Computed values

Within LAK with a full core hole on r2SCAN geometries, an O atom (neighbours In at 2.08 Å (which has 5 O), In at 2.11 Å (5 O), In at 2.14 Å (6 O)) in amorphous InGaZnO₄ (defect-free, quenched sample 4, 1 eV broadening, energy scale calibrated to ZnO's measured peak) (remark: not checked against measurements; a learned potential made the glass) is found to have a peak cross-section of the O K-edge absorption (1st of 3 peaks) of 0.81 Mb, a peak cross-section of the O K-edge absorption (2nd of 3 peaks) of 0.79 Mb and a peak cross-section of the O K-edge absorption (3rd of 3 peaks) of 0.36 Mb.